Computed values

Compound, Symmetry, Functional, Excess enthalpy over a mechanical mixture of P-4m2 InGaSb₂ and P-4m2 InGaP₂ [meV per atom]
Ga₂In₂Sb₃P, "Fmm2, no. 42", DFT (PBEsol), 22.80
GaInSbP, "I2₁2₁2₁, no. 24", DFT (PBEsol), 25.49